monoclinic Mn3Sb8 (space group C2/c, No. 15) / DFT (r2SCAN) / shear modulus: 26 GPa / Young's modulus of elasticity: 67 GPa
RuSnSi2As5 (space group P21/c) / r2SCAN+rVV10 / formation energy per atom: -0.15 eV/atom